DFT results

gaseous Sn(dmae)2⁻, doublet, rearranged, anion of: bis(2-dimethylaminoethoxo)tin by ωB97X-D3(BJ) (remark: the ion is at best metastable) → Hirshfeld atomic charge of Sn -0.07 e, spin population (Hirshfeld) of the tin atom 0.87
gaseous Sn(MeCp)2⁻, doublet, rearranged, anion of: bis(methylcyclopentadienyl)tin by ωB97X-D3(BJ) → Hirshfeld atomic charge of Sn 0.13 e, spin population (Hirshfeld) of the tin atom 0.77